DFT results

r²SCAN+D3(BJ) run on Al2SeS, sheet, two layers, turned 180°, Se over S finished: calculated minimum direct energy gap = 2.898 eV
PBEsol+D3 run on BiSbSe2Te, sheet, two layers, turned 180°, Se over Te finished: calculated minimum direct energy gap = 0.602 eV
rev-vdW-DF2 run on Bi₂Te₃, 2D sheet, parallel bilayer, Te-on-Bi stacking finished: calculated minimum direct energy gap = 0.737 eV
r²SCAN+D4 run on ordered InSe₀.₅S₀.₅, 2D sheet, 180°-twisted bilayer, Se-on-In stacking finished: calculated minimum direct energy gap = 1.691 eV